Crystal  Symmetry  System  Theory  Remark  Result
Zr2NbRh  P4/mmm, No. 123  -  MACE-MPA-0 (machine-learned potential)  -  min. optical phonon freq. at Γ (imag. as negative) 98.90 1/cm
Cs2K2ZnP2  R-3m, No. 166  under biaxial strain of +1.5% in the (11-20) plane, other dimensions fixed  DFT (r2SCAN)  -  calculated direct gap Eg,dir 1.454 eV
Sr2OsO6  P-3, No. 147  -  SevenNet-l3i5+D3(BJ) (machine-learned potential)  -  min. optical phonon freq. at Γ (imag. as negative) 94.71 1/cm
Co3NiCu8  P-3m1, No. 164  -  DFT (r2SCAN)  -  mass density 9.156 g/cm³; mean nearest-neighbor separation 2.488 Å; cell parameter a 4.980 Å; c 6.280 Å; mean separation ⟨d⟩ between nickel and its 12 closest neighbors 2.512 Å; mean separation ⟨d⟩ between cobalt and its 12 closest neighbors 2.515 Å
Mo6GaSb  Pm-3  -  WC  -  DOS within ~0.2 eV of EF 0.502 states/eV per atom
ordered AgAl0.5Ga0.5S0.5Se1.5  P1, No. 1  -  PET-OMAD-S (machine-learned potential)  -  volume 23.2 Å3/atom
KNaTeBr6  P312, No. 149  -  PET-OMat-S (machine-learned potential)  without LO-TO splitting  highest-frequency Γ mode without LO–TO splitting 191 1/cm
ordered InSb0.75P0.25  Cm, No. 8  under uniaxial strain of +2% in the [001] direction  SevenNet-l3i5 (machine-learned potential)  -  volume 34.1 Å3/atom
Ti5Co  P4/mmm, No. 123  -  DFT-PBEsol  -  formation energy -0.13 eV/atom
ScYN2  Pmmn, No. 59  -  PET-OMat-S (machine-learned potential)  -  volume 13.1 Å3/atom
CdSbP  P3m1  -  optB88-vdW  -  DOS within ~0.2 eV of EF 0.374 states/eV per atom; Hill shear modulus 18.39 GPa; polycrystalline Young's modulus (Hill) 47.57 GPa; single-crystal elastic constant C11 73.97 GPa; single-crystal elastic constant C12 16.37 GPa; single-crystal elastic constant C13 27.63 GPa
CsRb2KF4  Imm2  -  PET-MAD-S 1.6 (machine-learned potential)  -  formation energy -2.81 eV/atom